DFT results

With MACE-MPA-0 (machine-learned potential), we obtain for Cu substituting for Nb in WC-type NbN [P-6m2] (1 in 18) a ΔE_sub of 3.30 eV.
With HSE06, we obtain for Ti substituting for V in NbVW2 [F-43m] (1 in 8) a DOS near E_F (about ±0.4 eV) of 0.762 states/eV per atom.
Calculations on the (001) facet of TaPt3Ni [C2/c, no. 15] (6.7 Å thick) with HSE06 yield a DOS near E_F (about ±0.2 eV) of 0.453 states/eV per atom.
With r²SCAN, we obtain for a neutral phosphorus antisite on the beryllium site (PBe) in Sr2BeP2 [Cmc21, no. 36] (relative to the pure elements, supercell of 30 atoms) a defect formation energy of 1.03 eV.
Calculations on Zn3NiO4 [Cmmm, no. 65] with HSE06 (remark: not the ground state) yield a bulk modulus K of 194 GPa.
With r²SCAN, we obtain for a (110) film of Ca3Pd2Au (about 7 Å thick) a work function of 3.13 eV.
With PBEsol, we obtain for RbKPb2Sb2 [Cm] (remark: doubtful: the gap is so narrow that the bands may be inverted) an orientationally averaged effective hole mass (harmonic average) of 0.296 mₑ.
With HSE06, we obtain for chromium substituting for molybdenum (CrMo) in Mo3S4 [R-3, no. 148] (1 out of 12) (remark: doubtful: it includes the strain energy of another functional's geometry) a ΔE_sub of 1.35 eV.
With PBEsol, we obtain for NaHf3O6 [Cm, no. 8] a V/N of 12.3 Å^3/atom.
With r2SCAN+SOC, we obtain for Pt substituting for Au in Li2AuSn2 [Fddd] (1 in 6) a DOS near E_F (about ±0.4 eV) of 0.269 states/eV per atom.
Calculations on the (100) facet of BaPdCuSb2 [P4/nmm, no. 129] (9.3 Å thick) with r²SCAN yield a mean distance to the closest neighbouring atom of 2.761 angstrom, an extent of the slab's atomic coordinates along the surface normal of 7.290 angstrom and a minimum nearest-neighbour distance of 2.563 angstrom.
With HSE06, we obtain for a neutral S interstitial in Ta3WS7Se [Cm] (36-atom cell) a DOS near E_F (about ±0.4 eV) of 0.405 states/eV per atom.